Simulation summary

With MACE-MPA-0 (machine-learned potential), we obtain for a neutral Hg vacancy in HgBa₂PSb (P1̄) (vs. pure elements, 30 atoms/cell) a formation energy of 1.20 eV.
Calculations on a neutral Zr vacancy (4-fold site) in Zr₄SiC₂ (P2₁/m) (vs. pure elements, 28 atoms/cell) with DFT-HSE06 (remark: doubtful: it includes the strain energy of another functional's geometry) yield a formation energy of 6.43 eV.